Calculated properties

compound & space group & system & method & remark & mean outward relaxation of the nearest neighbours around the defect [angstrom] & largest atomic shift in the host crystal [angstrom] \\
\hline
orthorhombic Cu3Au5 & No. 65 & neutral Cu vacancy (next to 10 Au and 2 Cu), supercell size: 32 atoms & r2SCAN & - & -0.017 & 0.043 \\
monoclinic Al7P4As3 & No. 8 & neutral Al vacancy (site 1 of 7), supercell size: 42 atoms & HSE06 & - & -0.020 & 0.126 \\
rhombohedral AlRuBa2O6 & No. 166 & neutral Al vacancy (site 2 of 2), supercell size: 40 atoms & r2SCAN & not the ground state & 0.116 & 0.244 \\
orthorhombic Sn2PbBaO6 & No. 25 & neutral Ba-on-Pb antisite defect, supercell size: 40 atoms & r2SCAN & - & 0.074 & 0.083 \\
rhombohedral Rh3Mg3Ge & No. 166 & neutral Mg vacancy, supercell size: 28 atoms & r2SCAN & - & -0.060 & 0.110 \\
cubic NiAuSb & No. 216 & neutral Sb vacancy, supercell size: 24 atoms & r2SCAN & - & 0.078 & 0.119 \\
monoclinic Al2CuPt2Ti & No. 10 & neutral Al vacancy (next to 2 Al, 2 Cu, 4 Pt and 2 Ti), supercell size: 36 atoms & r2SCAN & - & -0.040 & 0.247 \\
monoclinic Ag3PdSc3O8 & No. 12 & neutral O vacancy (next to 1 Ag, 1 Pd and 2 Sc), supercell size: 30 atoms & r2SCAN & - & 0.067 & 1.496 \\
trigonal Sn4HfS6Se4 & No. 156 & neutral S vacancy (site 3 of 6), supercell size: 45 atoms & r²SCAN+D3(BJ) & - & 0.088 & 0.592 \\
tetragonal Ga5MoSc2 & No. 107 & neutral Mo vacancy, supercell size: 32 atoms & r2SCAN & - & 0.001 & 0.368 \\
MgYSn2 & P4/mmm & neutral Mg vacancy, 32-atom cell & r2SCAN & - & -0.014 & 0.070 \\
triclinic SnAuAs & No. 1 & neutral As-on-Au antisite defect, supercell size: 36 atoms & r2SCAN & - & 0.036 & 0.179 \\
Mg5ZnGa4 & P4/mmm & neutral Zn vacancy, 40-atom cell & r2SCAN & - & -0.095 & 0.128 \\
orthorhombic SnInZr & No. 63 & neutral Zr vacancy, supercell size: 36 atoms & r2SCAN & - & -0.041 & 0.114 \\
tetragonal AuCoSr2N & No. 123 & neutral Co vacancy, supercell size: 30 atoms & r2SCAN & doubtful & 0.157 & 0.157 \\
monoclinic Al4Ga4As7Sb & No. 8 & neutral Al vacancy (site 1 of 4), supercell size: 32 atoms & r2SCAN & - & -0.104 & 0.196 \\
trigonal Ti3Zr3Ge2Si & No. 157 & neutral Ge vacancy, supercell size: 27 atoms & r2SCAN & - & 0.015 & 0.039 \\
triclinic AlInPAs & No. 1 & neutral Al vacancy (next to 3 As and 1 P), supercell size: 32 atoms & r2SCAN & - & -0.202 & 0.382 \\
rhombohedral Ir3Ta2Mg2 & No. 166 & neutral Ta-on-Mg antisite defect, supercell size: 28 atoms & r2SCAN & - & -0.020 & 0.184 \\
AuCu2SiS4 & I-42m & neutral Si-on-S antisite, 32-atom cell & r2SCAN & - & 0.058 & 0.231 \\
orthorhombic AuRb4Br3 & No. 65 & neutral Rb vacancy (next to 1 Au and 5 Br), supercell size: 32 atoms & r2SCAN & - & 0.145 & 0.211 \\
tetragonal AlIn3As4 & No. 121 & neutral In vacancy (site 1 of 2), supercell size: 40 atoms & r2SCAN & - & -0.245 & 0.267 \\
cubic Nb15Ti & No. 221 & neutral Nb vacancy (site 3 of 4), supercell size: 32 atoms & r2SCAN & - & -0.184 & 0.249 \\
YZrSb & I4/mmm & neutral Zr vacancy, 30-atom cell & r2SCAN & - & -0.079 & 0.213 \\
hexagonal MoTi2C2Si & No. 187 & neutral Ti-on-Si antisite defect (next to 6 Mo), supercell size: 48 atoms & r2SCAN & - & 0.126 & 0.150 \\
tetragonal AlGa3Ir4 & No. 123 & neutral Ir-on-Ga antisite defect (site 1 of 2), supercell size: 32 atoms & r2SCAN & - & 0.053 & 0.279 \\
tetragonal MoW3 & No. 139 & neutral W vacancy (site 1 of 3), supercell size: 32 atoms & r2SCAN & - & -0.022 & 0.039 \\
tetragonal PdK3H5 & No. 127 & neutral H vacancy (1-fold site), supercell size: 36 atoms & HSE06 & - & -0.001 & 0.116 \\
tetragonal MnMoV2 & No. 123 & neutral vanadium-on-Mn antisite defect, supercell size: 32 atoms & r2SCAN & - & 0.038 & 0.038 \\
TaW3S2Se6 & Pmm2 & neutral W vacancy (site 2 of 3), 24-atom cell & r²SCAN+rVV10 & - & 0.074 & 0.111 \\
monoclinic V5Se2S2 & No. 12 & neutral S-on-Se antisite defect, supercell size: 27 atoms & r2SCAN & - & -0.038 & 0.087 \\
rhombohedral Sc4Y3N7 & No. 166 & neutral Y-on-Sc antisite defect (site 1 of 2), supercell size: 42 atoms & r2SCAN & - & 0.070 & 0.076 \\